* C11H19NO [P-1]: r²SCAN+rVV10 enthalpy of formation -0.2 eV/atom